Simulation summary

ScVO$_4$(100) (I4$_1$/amd)/CaSO$_4$(100) (Cmcm) heterointerface
functional: r2SCAN+rVV10 with HSE06 band edges
valence offset (film less substrate): 0.511 eV
conduction offset (film less substrate): -3.57 eV

β-AlGaO$_3$/β-Al$_{0.5}$Ga$_{1.5}$O$_3$, strained to β-AlGaO$_3$ (−201)
functional: a dielectric-dependent hybrid + spin-orbit coupling
electron barrier from the first layer into the second: -0.518 eV
theoretical first layer's gap: 6.33 eV
theoretical second layer's gap: 5.65 eV

MgCl$_2$/In2Se3-oct van der Waals heterostructure
functional: r2SCAN+rVV10
binding energy: 9.76 meV/Å²
spacing: 3.55 Å
interface dipole: -0.0617 eV

1T'-TaTe2 [C2/m]
functional: r2SCAN+rVV10
magnetic moment: 0.0 μB/atom

YOI/WTe$_2$ van der Waals heterostructure
functional: r2SCAN+rVV10 with HSE06 band edges
remark: this method failed a lab check: barrier for holes
hole barrier from the lower sheet into the upper: 2.18 eV

GaN/In$_{0.3125}$Al$_{0.6875}$N, strained to GaN (10−10)
functional: HSE06 + spin-orbit coupling
electron barrier from the first layer into the second: -0.186 eV
theoretical first layer's gap: 3.22 eV

Si(110) (Fd-3m)/YSF(0001) (P6$_3$/mmc), lattice match 2
functional: r2SCAN+rVV10
work of separation: 0.825 J/m²
shortest distance across: 1.65 Å
interface dipole: -0.509 eV

Fm-3m Au(100) on Fm-3m VN(100), fit 2
functional: r2SCAN+rVV10
work of separation: 1.42 J/m²
shortest distance across: 2.47 Å
contact potential: 1.46 eV

MoS$_2$(0001) (P6$_3$/mmc)/NaCl(100) (Fm-3m) heterointerface
functional: r2SCAN+rVV10 with HSE06 band edges
valence offset (film less substrate): 1.78 eV
conduction offset (film less substrate): -3.45 eV

La$_2$O$_3$(0001) (P-3m1)/TiO$_2$(110) (P4$_2$/mnm), lattice match 2
functional: r2SCAN+rVV10
work of separation: 1.59 J/m²
shortest distance across: 1.78 Å
interface dipole: -1.07 eV

I4/mcm KN3(100) on P63mc CdS(10-10)
functional: r2SCAN+rVV10
work of separation: 0.342 J/m²
shortest distance across: 2.40 Å
interface dipole: -1.18 eV

ZnO/Mg0.25Zn0.75O on ZnO(10−10)
functional: HSE06 + spin-orbit coupling
remark: this method failed a lab check: barrier for holes
hole barrier from the first layer into the second: 0.236 eV

Sr$_3$P$_2$O$_8$(01-15) (R-3m)/Ag$_2$ZnSnS$_4$(103) (I-42m)
functional: r2SCAN+rVV10
work of separation: 0.848 J/m²
shortest distance across: 2.09 Å
interface dipole: -1.07 eV

ZnIn$_2$Se$_4$(001) (I-4)/BaSrTi$_2$O$_6$(110) (I4mm) [perovskite (100)], lattice match 2
functional: r2SCAN+rVV10
work of separation: 1.14 J/m²
shortest distance across: 2.22 Å
interface dipole: 0.273 eV

strontium scandium telluride (SrSc$_2$Te$_4$) [#62]
functional: DFT (r2SCAN)
magnetic moment: 0.0 μB/atom

Pmn21 Cu3AsS4(010) on I4/mmm XeF2(110)
functional: r2SCAN+rVV10 with HSE06 band edges
valence offset (film less substrate): 2.49 eV
conduction offset (film less substrate): -0.420 eV

Au(111) (Fm-3m) contact to BaCu$_2$O$_2$(100) (I4$_1$/amd)
functional: r2SCAN+rVV10 with HSE06 band edges
remark: this method failed a lab check: a barrier's change between two metals on one substrate
electron barrier: 1.77 eV
hole barrier: 0.812 eV

Au(110) (Fm-3m)/BaTiO$_3$(110) (P4mm), lattice match 2
functional: r2SCAN+rVV10
remark: this method failed a lab check: work of separation
work of separation: 0.880 J/m²

Cmcm YSi(010) on R-3c Al2O3(01-12)
functional: r2SCAN+rVV10
shortest distance across: 2.33 Å
interface dipole: -0.192 eV

AlGaAs$_2$(001)–Mo$_3$Si interface
functional: r2SCAN with HSE06 band edges
remark: this method failed a lab check: a barrier's change between two contacts on one III–V crystal; this method failed a lab check: a barrier's change between two nitrides or other such compounds on Si or Ge
electron barrier: 0.845 eV
hole barrier: 0.894 eV

P6/mmm YSi2(11-20) on Fm-3m Rh(111)
functional: r2SCAN+rVV10
work of separation: 4.05 J/m²
shortest distance across: 2.29 Å
contact potential: -1.39 eV

I4/mmm In(110) on P63/mmc Re(0001)
functional: r2SCAN+rVV10
work of separation: 2.57 J/m²
shortest distance across: 2.81 Å
contact potential: -0.965 eV

intermetallic TiNiAu [#107], partner: Zn(0001)
functional: a learned potential, on a structure that it relaxed and DFT didn't
work of adhesion to Zn(0001) by a learned potential, on a structure that it relaxed and DFT didn't: 2.65 J/m²

HfO$_2$(001) (P4$_2$/nmc)/SnTe(100) (Fm-3m) heterointerface, lattice match 2
functional: r2SCAN+rVV10 with HSE06 band edges
valence offset (film less substrate): -4.78 eV
conduction offset (film less substrate): 1.27 eV

AlTaO$_4$(010) (Pbcn)/BiVO$_4$(11-1) (C2/c)
functional: r2SCAN+rVV10
work of separation: 0.856 J/m²
shortest distance across: 1.85 Å
interface dipole: 1.01 eV

PtP$_2$(110) (Pa-3)/ScVO$_4$(101) (I4$_1$/amd) heterointerface
functional: r2SCAN+rVV10 with HSE06 band edges
valence offset (film less substrate): 2.64 eV
conduction offset (film less substrate): 0.259 eV

HfSe$_3$(001) (P2$_1$/m)/BaTiO$_3$(100) (P4mm)
functional: r2SCAN+rVV10
work of separation: 0.483 J/m²
shortest distance across: 3.36 Å

Mg$_2$Ge(111) (Fm-3m)/GaAs(110) (F-43m)
functional: r2SCAN+rVV10
work of separation: 0.678 J/m²
shortest distance across: 2.53 Å
interface dipole: -1.29 eV

NbN(100) (Fm-3m)/CoSi$_2$(111) (Fm-3m)
functional: r2SCAN+rVV10
work of separation: 2.52 J/m²
shortest distance across: 1.85 Å
contact potential: -2.27 eV

Cmcm InPO4(010) on I4/mmm Sr4P2O(110), fit 2
functional: r2SCAN+rVV10
work of separation: 1.23 J/m²
shortest distance across: 2.44 Å
interface dipole: 4.40 eV

WSe$_2$(0001) (P6$_3$/mmc)/Ge$_3$N$_4$(10-10) (P31c)
functional: r2SCAN+rVV10
work of separation: 0.524 J/m²
shortest distance across: 2.59 Å
interface dipole: -1.15 eV

K$_3$AuO(110) (Pm-3m)/InP(110) (F-43m) heterointerface
functional: r2SCAN+rVV10 with HSE06 band edges
valence offset (film less substrate): 1.17 eV
conduction offset (film less substrate): 1.19 eV